1. Ti₄SnTe₈ [I-4m2, #119], neutral Te vacancy (3-fold site), 26-atom supercell: r²SCAN mean outward displacement of first-shell atoms from the defect site -0.211 Å, largest atomic shift in the host crystal 0.260 Å
2. IrNiCuAl [F-43m], (110) surface, 4.1 Å film: BEEF-vdW calculated bandgap 0.00 eV
3. Pd₄Ag₃Te [I4/mmm, #139], neutral Pd vacancy, 32-atom supercell, referenced to the pure elements: PET-MAD-S 1.6 (machine-learned potential) ΔEf 0.60 eV
4. calcium difluoride [Pnma, #62], Ce-on-Ca substitution, substitution level 1/8: r²SCAN (remark: doubtful: it includes the strain energy of another functional's geometry) substitution energy 2.14 eV
5. InGa₃P₂Sb₂ [P-4m2, #115], neutral P-on-In antisite defect, 32-atom supercell, referenced to the pure elements: PET-OMAD-S (machine-learned potential) ΔEf 1.88 eV
6. Cd3ZnTe4 [Cm]: HSE (remark: doubtful: it includes the strain energy of another functional's geometry) formation enthalpy -0.57 eV atom⁻¹
7. LaRuNiGa₂ [P4/nmm, #129]: MACE-MPA-0 (machine-learned potential) atomic volume 18.6 A^3/atom
8. TaMo₂ [P-3m1, #164], neutral Mo vacancy (next to 8 Mo), 36-atom supercell: GGA-PBEsol density of states N(E) averaged over approximately EF ± 0.4 eV 0.665 states/eV per atom
9. Ba2PtAuAl4 [Amm2]: PET-OMAD-S (machine-learned potential) atomic volume 24.2 A^3/atom
10. lithium indium pyrophosphate [P2₁, #4], Na-on-Li substitution, substitution level 1/6: HSE length of lattice vector a 4.954 Å, lattice parameter b 7.111 Å, lattice parameter c 8.521 Å, average distance from the dopant site to its 4 nearest neighbors 2.309 Å, change in cell volume per atom 0.615 %
11. CaLaPd₅As₂ [P4/mmm, #123], neutral Pd interstitial, 36-atom supercell, referenced to the pure elements: PET-OMAD-S (machine-learned potential) ΔEf 1.60 eV
12. La₅P₄Sb [C2/m, #12], neutral La vacancy (next to 6 P), 30-atom supercell: r²SCAN mean outward displacement of first-shell atoms from the defect site 0.220 Å, largest atomic shift in the host crystal 0.257 Å
13. Cd₂HgSSe₂ [P3m1, #156], As-on-Se substitution (next to 1 Cd and 3 Hg), substitution level 1/8: optB88-vdW (remark: doubtful: the moment doesn't fit the electron count, so bands are partly filled on this k-mesh) net spin magnetic moment per cell 0.555 μB, max. atomic spin moment ms 0.093 μB
14. HfTi5AlC3 [R3m], neutral Ti-on-Al antisite, 40-atom cell: SOGGA11 density of states N(E) averaged over approximately EF ± 0.4 eV 0.632 states/eV per atom
15. Mn5Si3-type Zr₅Si₃ [P6₃/mcm, #193], Au-on-Zr substitution (8-fold site), substitution level 1/20: optB88-vdW density of states N(E) averaged over approximately EF ± 0.4 eV 0.581 states/eV per atom
16. InTaO4 [C2]: LDA (remark: doubtful: it includes the strain energy of another functional's geometry) formation enthalpy -2.73 eV atom⁻¹
17. Y₂HfN₃ [P-3m1, #164], Zr-on-Hf substitution, substitution level 1/4: r2SCAN+SOC substitution energy -0.02 eV
18. CaZnF5 [C2/c]: r²SCAN density of states N(E) averaged over approximately EF ± 0.4 eV 0.555 states/eV per atom
19. CoNi₂Zn [I4/mmm, #139], neutral Co vacancy, 32-atom supercell: GGA-PBEsol mean outward displacement of first-shell atoms from the defect site -0.011 Å, largest atomic shift in the host crystal 0.085 Å
20. SrAu10Zn2 [P-1], neutral Au interstitial, 26-atom cell: HSE density of states N(E) averaged over approximately EF ± 0.4 eV 0.238 states/eV per atom
21. Y₃Se₂ [R-3c, #167], (10-11) face, thickness t = 14.2 Å: GGA-PBEsol vacuum work function 3.13 eV
22. Ni₆SiSb [P4/mmm, #123], Bi-on-Si substitution, substitution level 1/4: SevenNet-l3i5 (machine-learned potential) substitution energy 2.61 eV
23. InAlAsSb [Pmmn, #59], neutral In-on-As antisite defect, 32-atom supercell: GGA-PBEsol density of states N(E) averaged over approximately EF ± 0.4 eV 0.383 states/eV per atom
24. Au2Sn [I4/mmm]: GGA-PBEsol density of states N(E) averaged over approximately EF ± 0.2 eV 0.258 states/eV per atom, Fermi-surface average of vF 11.40 10⁵ m/s